Computed values

With r²SCAN+rVV10, we obtain for monoclinic Al1 Cs1 S4 Th1 (space group P2₁/m) an energy separation ΔE to the next valence band of 0.34 eV.